Computed values

formula, case, method, remark, lower limit of the base-10 logarithm of the rate of uptake on TiN(100) relative to that on Si₃N₄ at 350 °C, upper bound of the log10 uptake-rate ratio of TiN(100) to Si₃N₄ at 350 °C
adsorbate-free TiN(100) versus a-Si₃N₄ with coverages of 4.3 NH₂ nm⁻² and 4.3 NH nm⁻², "initial uptake of RuO4 after the inhibitor isopropanol (100 Pa; a layer with a one-molecule gap in each cell wherever it stays), precursor at 10 Pa", transition-state theory on optB88-vdW//r2SCAN+rVV10 (no better than guessing on published processes), "r2SCAN+rVV10 missed its lab check on sticking probabilities; first steps on ideal surfaces, not a film's selectivity; one patch of a glass that a learned potential made; the limits are for a further step that takes 1 s or no time; the slab has a lower form; this approach missed its lab check on selectivity; uptake on Si3N4 is rough; uptake on TiN(100) is rough", 6.7, 8.4